Calculated properties

Ni2Al5 (space group R-3m) / DFT (PBE) / density of states within about 0.2 eV of the Fermi level: 0.374 states/eV per atom
cubic TiSrO$_{3}$ (space group Pm$\bar{3}$m), -2% uniaxial strain along [110] / r2SCAN+rVV10 (remark: doubtful) / hole mass (harmonic mean over directions): 1.146 m_e
barium calcium sulfide BaCa$_{2}$S$_{3}$ (space group P$\bar{3}$m1) / GLLB-SC / hole mass (harmonic mean over directions): 0.600 m_e
NbSiC$_{2}$ (space group P3m1) / DFT (PBEsol) / formation energy: 0.07 eV/atom